First-principles data

## Na$_5$Ti$_2$Sb$_4$ (C2, no. 5)
DFT (r2SCAN) results
magnetic moment: 0.00 μB/atom

## Li4Ti3O8 (C2)
DFT (r2SCAN) results
magnetic moment: 0.00 μB/atom

## InAlP$_2$ (P$\bar{4}$m2, no. 115)
r2SCANh results
magnetic moment: 0.00 μB/atom

## Cs14Cu11O13 (P1)
DFT (r2SCAN) results
remark: the magnetic order is undecided
magnetic moment: 0.03 μB/atom

## Ni$_4$PtO$_6$ (P2/m, no. 10)
r2SCAN+rVV10 results
magnetic moment: 0.00 μB/atom

## iron selenide (P4/nmm, no. 129)
DFT (r2SCAN) results
magnetic moment: 0.00 μB/atom

## Tl$_2$SeBr$_6$ (I4/m, no. 87)
r2SCAN+rVV10 results
magnetic moment: 0.00 μB/atom

## ZrIrP (Pnma)
DFT (r2SCAN) results
magnetic moment: 0.00 μB/atom

## RbYMg$_2$S$_4$ (R$\bar{3}$m, no. 166)
r2SCAN+rVV10 results
magnetic moment: 0.00 μB/atom

## Fe$_3$VO$_6$ (R$\bar{3}$, no. 148)
r2SCAN+U results
magnetic moment: 0.30 μB/atom

## K2MnO2 (Ibam)
DFT (PBE) results
magnetic moment: 0.00 μB/atom

## stannite CuZn$_2$GaSe$_4$ (I$\bar{4}$2m, no. 121)
DFT (r2SCAN) results
magnetic moment: 0.00 μB/atom

## Sr$_2$Rh (Fm$\bar{3}$m, no. 225)
DFT (r2SCAN) results
magnetic moment: 0.00 μB/atom

## LiGaBr$_3$ (P2$_1$/m, no. 11)
r2SCAN+rVV10 results
magnetic moment: 0.00 μB/atom

## Mn$_4$B$_6$O$_{13}$ (I$\bar{4}$3m, no. 217)
r2SCAN+U results
magnetic moment: 0.00 μB/atom

## TaV2 (P63/mmc)
DFT (PBE) results
magnetic moment: 0.00 μB/atom

## KVH$_3$ (Pm$\bar{3}$m, no. 221)
DFT (PBE) results
magnetic moment: 0.00 μB/atom

## triclinic magnesium pyroborate
DFT (r2SCAN) results
magnetic moment: 0.00 μB/atom

## Hf$_2$Ru$_6$B (Fm$\bar{3}$m, no. 225)
DFT (r2SCAN) results
magnetic moment: 0.00 μB/atom

## KLi$_3$PbO$_4$ (P$\bar{1}$, no. 2)
DFT (PBE) results
magnetic moment: 0.00 μB/atom

## Zn$_3$FeSe$_3$S (Pmm2, no. 25)
hybrid DFT (HSE06) results
magnetic moment: 0.00 μB/atom

## PBr$_2$Cl$_{11}$ (C2, no. 5)
r2SCAN+D3 results
magnetic moment: 0.00 μB/atom

## Ba$_4$SnI$_5$ (C2/m, no. 12)
r2SCAN+rVV10 results
magnetic moment: 0.00 μB/atom

## GdRhF$_6$ (R$\bar{3}$, no. 148)
DFT (PBE) results
magnetic moment: 0.88 μB/atom